{"compound": "Sr3GaN3", "space_group": "P6_3/m, #176", "method": "r2SCAN with spin–orbit coupling", "remark": "The undoped crystal's own electrons and holes change the coefficient by 10 μV/K or more up to 10¹⁹ per cm³ at 900 K, and the second set's often at heavier doping and lower temperature too. Those values, of which some even have their sign reversed, hang on the gap, and on giving electrons and holes the same relaxation time. r2SCAN usually makes a gap too narrow. HSE06 gives these bands a gap of 1.43 eV", "undoped conductivity over relaxation time (600 K) [×10¹⁸ per Ω m s]": 0.0021, "undoped conductivity over relaxation time (900 K) [×10¹⁸ per Ω m s]": 0.066}